Computed values

| formula | space group | system | theory | result |
|---|---|---|---|---|
| Ag7In2 | P-3m1 | - | MS0 | density of states within about 0.2 eV of the Fermi energy 0.271 states/eV per atom |
| Sr2AuHg3 | Imm2 | on the lattice of Sr2AuZn3 | r2SCAN meta-GGA | density of states within about 0.2 eV of the Fermi energy 0.547 states/eV per atom |
| AgCu5Ru2 | P3m1 | uniaxial [0001] strain of +1.5% | DFT (PBEsol) | density of states within about 0.2 eV of the Fermi energy 0.804 states/eV per atom; E_strain 1.974 meV per atom; axial stress under uniaxial loading (tensile positive) 3.473 GPa |
| Al5W | R32 | - | TM | density of states within about 0.2 eV of the Fermi energy 0.262 states/eV per atom |
| BiTi | P213 | - | vdW-DF-cx | density of states within about 0.2 eV of the Fermi energy 0.618 states/eV per atom |
| Ag2Ca3Ga | P4/mmm | biaxial ε_∥ = -1%, (100) plane | rev-vdW-DF2 | density of states within about 0.2 eV of the Fermi energy 0.616 states/eV per atom |
| ScGe3 | Cmcm | - | r²SCAN+SOC | density of states within about 0.2 eV of the Fermi energy 0.321 states/eV per atom |
| Ir2MgMo | P4/mmm | - | LAK | density of states within about 0.2 eV of the Fermi energy 0.515 states/eV per atom; Fermi velocity averaged over the Fermi surface 6.378 10⁵ m/s |
| Fe5NiPt4 | P4/mmm | uniaxial [001] strain of +0.75% | r2SCAN meta-GGA | density of states within about 0.2 eV of the Fermi energy 0.650 states/eV per atom; spin polarization ratio near the Fermi energy -57.50 %; maximum spin magnetic moment on a single atom 3.262 μ_B; axial stress under uniaxial loading (tensile positive) 1.560 GPa |
| Ni7Sn3 | C2/m | - | DFT-LDA | density of states within about 0.2 eV of the Fermi energy 0.563 states/eV per atom |
| ReB3 | R-3m | +3% biaxial strain in the (0001) plane | HSE06 hybrid DFT | density of states within about 0.2 eV of the Fermi energy 0.256 states/eV per atom |
| Fr4CaP2 | R-3m | - | r2SCAN meta-GGA | density of states within about 0.2 eV of the Fermi energy 0.788 states/eV per atom; Hill shear modulus 3.61 GPa; Young's modulus (Voigt–Reuss–Hill average) 9.80 GPa; elastic modulus C11 17.28 GPa; elastic modulus C12 7.67 GPa; elastic modulus C13 6.85 GPa |
| As3In5NSb | R3m | - | DFT (PBEsol) | density of states within about 0.2 eV of the Fermi energy 0.101 states/eV per atom |
| CuF4Pt | Immm | +3% strain along [100], no Poisson relaxation | HSE06 hybrid DFT | density of states within about 0.2 eV of the Fermi energy 0.145 states/eV per atom; spin polarization ratio near the Fermi energy -60.86 % |
| Cd2SSe2Sn | P-3m1 | - | WC | density of states within about 0.2 eV of the Fermi energy 0.111 states/eV per atom |
| Ti6IrCu | I4/mmm | - | WC | density of states within about 0.2 eV of the Fermi energy 1.000 states/eV per atom |